With r2SCAN meta-GGA, we obtain for PbSrS₂ (space group I4₁/amd, No. 141) an energy above competing phases of 6 meV/atom. Calculations on La₂SI (space group R3̄m, No. 166) with r2SCAN+rVV10 yield an energy above competing phases of 32 meV/atom. With r2SCAN+rVV10, we obtain for Lu₄Nb₃O₁₆As (space group P4̄, No. 81) an energy above competing phases of 1 meV/atom.